Crystal & Space group & System & Theory & Remark & Isotropic ¹¹⁵In hyperfine coupling a [MHz] & Axial ¹¹⁵In hyperfine coupling b (A∥ = a + 2b) [MHz] \\
\hline
InGaZnO$_4$ & P2/m & O-site Se, Ga and Zn ordered in rows, charge +1, spin 1/2, on the O site with 2 Ga and 2 Zn at a mean 2.03 Å, about Cs symmetry, nucleus: In with 6 O at 2.13 to 2.25 Å, 4.65 Å from the atom with the most spin, mean of 2 alike & r2SCAN on HSE06 geometries & this charge is never the stable one; the isotropic part lacks core polarization & -20.5 & 0.80 \\
bixbyite In$_2$O$_3$ & Ia-3 & pair made of F in an interstitial position and H in an interstitial position, charge +1, spin 1/2, about C1 symmetry, nucleus: In with 5 O at 2.10 to 2.21 Å and 1 F at 2.14 Å, 4.38 Å from the atom with the most spin & HSE06 & the defect's images may have set the spin's place; the isotropic part lacks core polarization & -144 & 4.98 \\